DFT results

r²SCAN predicts that CrMnPtZn (F-43m) has an absorption of a small sphere in water (400 to 700 nm) of 15 μm²/μm³ and an absorption of a small sphere in water (700 to 1350 nm) of 8.1 μm²/μm³.
r²SCAN predicts that Pt<sub>12</sub>ZnSb<sub>3</sub> (P4/mmm) has an absorption of a small sphere in water (400 to 700 nm) of 7.9 μm²/μm³ and an absorption of a small sphere in water (700 to 1350 nm) of 2.6 μm²/μm³.
r²SCAN predicts that TbRu2P2 (I4/mmm) has an absorption of a small sphere in water (400 to 700 nm) of 16 μm²/μm³ and an absorption of a small sphere in water (700 to 1350 nm) of 5.9 μm²/μm³.
r²SCAN predicts that ZrTi<sub>2</sub>TaN<sub>4</sub> (P2/m) has an absorption of a small sphere in water (400 to 700 nm) of 51 μm²/μm³ and an absorption of a small sphere in water (700 to 1350 nm) of 1.1 μm²/μm³.
r²SCAN gives Zr<sub>4</sub>Ir<sub>3</sub>Pd (Pm) an absorption of a small sphere in water (400 to 700 nm) of 11 μm²/μm³ and an absorption of a small sphere in water (700 to 1350 nm) of 5.4 μm²/μm³.
r²SCAN predicts that ScRuAl2 (P21/m) has an absorption of a small sphere in water (400 to 700 nm) of 14 μm²/μm³ and an absorption of a small sphere in water (700 to 1350 nm) of 4.7 μm²/μm³.
r²SCAN predicts that Sc2Pd6Pt (Fmmm) has an absorption of a small sphere in water (400 to 700 nm) of 13 μm²/μm³ and an absorption of a small sphere in water (700 to 1350 nm) of 5.7 μm²/μm³.
r²SCAN predicts that ZrMn<sub>4</sub>P<sub>2</sub> (P4<sub>2</sub>/mnm) has an absorption of a small sphere in water (400 to 700 nm) of 13 μm²/μm³ and an absorption of a small sphere in water (700 to 1350 nm) of 4.7 μm²/μm³.